{"compound": "(101) surface of α-cristobalite SiO₂ with 4.9 Q³ silanols/nm²", "system": "gain peak (mostly the antisymmetric C-H stretch of CH3 bonded to Hf) in the infrared difference spectrum (after less before, reacting groups only, field normal to the surface, 20 cm-1 line width) of the step O-H* + Hf(MeCp)2Me(OMe) → O-Hf(MeCp)2Me* + MeOH, simulation cell of 1.6 nm²", "method": "r²SCAN+rVV10", "remark": "such values missed their lab check in r2SCAN+rVV10; the product may have lower forms", "ω_harm [cm^-1]": 3082}
{"compound": "the reaction CHCHCHCHCCHCH* + O* → CHCHCCHCHCHC* + OH* on Rh(100)", "method": "r²SCAN+rVV10//rev-vdW-DF2", "remark": "not checked against measurements", "energy of reaction with all species adsorbed separately [eV]": -0.22}
{"compound": "amorphous In-Ga-Zn oxide (In:Ga:Zn = 1:4:1)", "system": "Ga atom (bonded to 4 O; 3.72 Å from the defect) at an O vacancy holding one H (charge -1; as H on metal; the missing O was bonded to 1 In and 2 Ga; nearest metals In at 1.8 Å, Ga at 1.8 Å, Ga at 2.4 Å, Ga at 3.2 Å and Ga at 3.3 Å)", "method": "HSE06 on r²SCAN geometries", "remark": "such values missed their lab check; a learned potential made the glass; metals trap two of the electrons, and in HSE06 such forms are almost never as stable as charge +1", "quadrupole interaction constant C_Q of the ⁷¹Ga nucleus [MHz]": 18.8}
{"compound": "reaction Ru(acac)2(CO)₂* → Ru(acac)(CO)₂* + acac* on Ru(101̄5) precovered with 5.9 Si per nm²", "system": "1.69 nm² cell, acac: acetylacetonate", "method": "rev-vdW-DF2", "remark": "DFT didn't follow the whole path", "Ru-O separation at the saddle point for the dissociating bond [Å]": 2.16, "abs(ν_imag) at the TS, rigid slab [cm^-1]": 70, "net Bader charge on the adsorbate in the activated complex [e]": -1.01, "ZPE correction to the forward barrier [eV]": -0.03}
{"compound": "GaN", "system": "pair made of Li on the Ga site and Al on the Ga site, charge 0, spin 1, about C1 symmetry, nucleus: Ga with 4 N at 1.93 to 1.95 Å, 1.95 Å from the atom with the most spin, the lower in isotropic coupling's size of 2 such", "method": "DD-PBE0 on HSE06 geometries", "remark": "the isotropic part lacks core polarization", "isotropic hyperfine parameter a(⁶⁹Ga) [MHz]": -47.6, "⁶⁹Ga anisotropic hyperfine parameter b (A∥ = a + 2b) [MHz]": -0.74}
{"compound": "monoclinic HfO₂", "space_group": "P2₁/c, no. 14", "system": "pair made of Ta on the Hf site and La on the Hf site, q = +1, S = 1/2, approximately C1 symmetry", "method": "PBEsol on HSE06 geometries", "net spin magnetization summed over all Hf sites [electrons]": -0.02, "net spin magnetization summed over all La sites [electrons]": 0.03, "net spin magnetization summed over all O sites [electrons]": 0.99, "net spin magnetization summed over all Ta sites [electrons]": 0.00}
{"compound": "H interstitial in an amorphous In-W mixed oxide (In:W = 5:1 by moles of metal)", "system": "165-atom supercell, sample 3, EF at the CBM, referenced to ½H₂", "method": "HSE06 (relaxed in HSE06)", "remark": "a learned potential made the glass; the activation energy is too high, to judge by measurements on In-Ga-Zn oxides", "sum of the lowest formation energy and the long-range migration barrier, charge +1 [eV]": 0.51}
{"compound": "bare Al(111)", "system": "ordered monolayer of the amine C12H27N (R-NH2 → RNH2*, R = dodecyl), 4.84 molecules per nm², 1 per cell", "method": "r²SCAN+rVV10 on rev-vdW-DF2 geometries", "remark": "not checked against measurements; a thicker slab binds a little more weakly", "SAM formation energy per molecule vs the unfunctionalized surface and gas-phase precursor (negative if exothermic) [eV]": -1.52}
{"compound": "InP", "system": "pair made of a H interstitial defect and B on the In site, defect charge +1, point group C3v", "method": "HSE06 at r²SCAN's lattice", "length of the H–P bond at the defect center in a supercell of 64 lattice sites with single-k-point sampling [Å]": 1.415, "B–P separation averaged over 3 neighbours of the defect's boron atom (64-site supercell, single-k-point sampling) [Å]": 1.975}
{"compound": "CH₃CH(CH₃)NCHCHNC(CH₂)CH₃ on Al-terminated NiAl(100)", "method": "rev-vdW-DF2", "change in zero-point energy upon adsorption [eV]": 0, "net Bader charge of the adsorbate [e]": -3.11, "ΔWF on adsorption, 1.49 nm² per adsorbate [eV]": -0.52, "highest harmonic wavenumber of the adsorbate [cm^-1]": 3072}
{"compound": "N_O + H near the interface of amorphous HfO₂ on amorphous In₃GaZn₂O₈", "system": "0.5 Å into the a-In₃GaZn₂O₈ from interface 1", "method": "hybrid DFT (HSE06)", "remark": "one site in one model; a metastable level; the glass itself may hold the carrier; the passivant doesn't stay bonded at the defect; this method missed its lab check", "E(+1/0) − EV, with EV of amorphous In₃GaZn₂O₈ [eV]": 0.40}
{"compound": "C on Si's site with added H near the interface of nitrided SiO2 on the polar faces of 4H-SiC", "system": "nitrided SiO₂/4H-SiC interface 1 (Si face, (0001)), 3.2 Å into the 4H-SiC", "method": "hybrid DFT (HSE06)", "remark": "one site in one model; not checked against measurements", "dissociation energy for release of a free H atom, defect charge q = -1 in both initial and final states [eV]": 3.50, "H binding energy relative to the gas-phase atom (positive when bound, electron chemical potential at the 4H-SiC CBM) [eV]": 3.50}
{"compound": "gas-phase reaction LaCp2(OiPr) → LaCp2 + OiPr", "method": "a collision-limit estimate on CCSD(T)//PBE0-D3(BJ)", "remark": "not checked against measurements; a large T1 diagnostic", "upper limit of log10 k∞ (k∞ in s⁻¹) at 200 °C": -34.7, "upper limit of log10 k∞ (k∞ in s⁻¹) at 300 °C": -25.3, "upper limit of log10 k∞ (k∞ in s⁻¹) at 400 °C": -18.6}
{"compound": "otherwise clean Si(001)-2×1", "system": "reaction Ge2H5* → GeH2* + GeH3* (decomposition of an adsorbed fragment; the group's GeH3 moves to a surface Si atom that is bonded to its site, and its Ge atom bonds to a surface Si atom that is bonded to its site) at neighbouring atoms of two dimers in one row (Si-Ge2H5 and Si-H), 2.36 nm² cell", "method": "transition-state theory on rev-vdW-DF2//r²SCAN+rVV10", "remark": "r2SCAN+rVV10 missed its lab check on barriers; a state with two lone dangling bonds may have a lower, spin-polarized form; other bonds change too; the reference surface relaxed to a lower form", "log10 k (k in s⁻¹) at 400 °C": 8.9, "log10 k (k in s⁻¹) at 600 °C": 9.8, "log10 k (k in s⁻¹) at 800 °C": 10.4, "log10 k (k in s⁻¹) at 1000 °C": 10.8}
{"compound": "AlN", "system": "pair made of Zr on the Al site and Ti on the Al site, charge -1, spin 1/2, about Cs symmetry, nucleus: Ti with 4 N at 2.01 to 2.09 Å, part of the defect, 2.66 Å from the atom with the most spin", "method": "r²SCAN on HSE06 geometries", "remark": "the ground state is unsure", "spin density integrated over the atom's Voronoi cell [electrons]": 0.200}
{"compound": "2H-MoS₂", "system": "C on the S site, 2H polytype, at the measured lattice, charge -1, C3v symmetry, atom: the defect's C, with 3 Mo as neighbours", "method": "DFT (r2SCAN)", "highest local vibrational mode (LVM) frequency with only this atom allowed to move [cm^-1]": 576, "middle principal Einstein frequency of the atom with the rest of the lattice held fixed [cm^-1]": 570, "Einstein wavenumber along the softest principal axis (all other atoms fixed) [cm^-1]": 560}
{"compound": "rutile TiO₂", "space_group": "P4₂/mnm, no. 136", "system": "Y on the Ti site, charge 0, spin 1/2, about C1 symmetry, nucleus: Y with 6 O at 2.15 to 2.20 Å, part of the defect, 3.52 Å from the atom with the most spin", "method": "DD-PBE0 on HSE06 geometries", "remark": "the isotropic part lacks core polarization", "A_iso(⁸⁹Y) [MHz]": 0.34, "axial component b of the ⁸⁹Y hyperfine tensor (where A∥ = a + 2b) [MHz]": -0.05}
{"compound": "TaSi₂", "space_group": "P6₂22, no. 180", "system": "C40 structure, uniaxial tension along [101̄0], all other stress components relaxed", "method": "DFT (r2SCAN)", "strain energy at 15% tensile strain [meV per atom]": 222.9, "strain energy at 17.5% tensile strain [meV per atom]": 277.3}
{"compound": "single-layer WSe₂ stacked on polar single-layer CuBiP₂Se₆", "system": "2×2 on 1×1 unit cells, mismatch taken up by the polar layer, its dipole directed away from WSe₂, which is on the side opposite the Cu atoms", "method": "HSE06-D3(BJ) on r²SCAN+rVV10 geometries", "remark": "not checked against measurements", "electrostatic potential offset of the upper vacuum from the lower vacuum [V]": -0.266}
{"compound": "V_O–H complex near the a-SiO₂/β-Ga₂O₃(2̄01) interface", "system": "site 1.0 Å deep in the β-Ga₂O₃ layer from interface 1", "method": "hybrid DFT (HSE06)", "remark": "one site in one model; the passivant doesn't stay bonded at the defect; its depth differs with its charge; this method missed its lab check", "A_iso(69Ga) of the atom with the highest spin population, q = +2 [MHz]": 1296.7}
{"compound": "MgO", "space_group": "Fm-3m", "system": "Sc on Mg's site next to a vacancy of O, charge 0, spin 1/2, about C2v symmetry, nucleus: Mg with 5 O at 2.10 to 2.12 Å, 4.08 Å from the atom with the most spin", "method": "r²SCAN on HSE06 geometries", "remark": "the isotropic part lacks core polarization", "isotropic HFCC of magnesium-25 [MHz]": 8.22, "anisotropic ²⁵Mg hyperfine coupling constant b (A∥ = a + 2b) [MHz]": 0.42}
{"compound": "amorphous In-Ga oxide (In:Ga = 1:1)", "system": "O atom (bonded to 2 In and 1 Ga; 2.99 Å from the defect) at interstitial H (charge -1; as H on metal; nearest metals Ga at 1.5 Å, Ga at 1.7 Å, Ga at 2.9 Å, In at 3.0 Å and In at 3.3 Å)", "method": "DFT (r2SCAN)", "remark": "such values missed their lab check; a learned potential made the glass; usually not the lowest form at this charge", "C_Q(¹⁷O) [MHz]": 4.81, "electric-field-gradient (EFG) asymmetry η": 0.41}
{"compound": "interstitial H in amorphous In-Sc oxide (In:Sc = 5:1)", "system": "charge +1, as a hydroxyl whose O is bonded to In at 2.17 Å, In at 2.18 Å, In at 2.43 Å, with the next O 1.56 Å from H", "method": "DFT (r2SCAN)", "remark": "a learned potential made the glass; this method's wavenumbers just missed their lab check", "ω(O-H), harmonic stretch [cm^-1]": 2747, "interatomic distance of the O–H bond [Å]": 1.014, "Bader net charge on hydrogen [e]": 0.62}
{"compound": "solid C12H37B2N5Si2 (SMILES CN(C)B(N[Si](C)(C)C)N(B(N(C)C)N(C)C)[Si](C)(C)C)", "system": "molecular crystal, space group P21/c, 4 formula units per primitive cell", "method": "rev-vdW-DF2", "remark": "this method missed its lab check on differences between like compounds", "zero-point energy change on sublimation [kJ/mol]": -3.2}